Simulation summary

r²SCAN gives Ga2TaPO8 in Cmmm, #65 (under 6 GPa pressure) a shear modulus (Hill average) of 132.3 GPa, a Young's modulus (Hill average) of 340.8 GPa, a Poisson's ratio (Hill average) of 0.288, a longitudinal speed of sound in a polycrystal of 7.957 km/s and a transverse speed of sound in a polycrystal of 4.344 km/s. PBEsol gives BiNbO4 (bismuth orthoniobate) in C2/c, #15 (-1.5% (010) biaxial strain) an energy relative to the unstrained cell of 5.657 meV/atom and a mean in-plane stress, positive in tension of -4.551 GPa.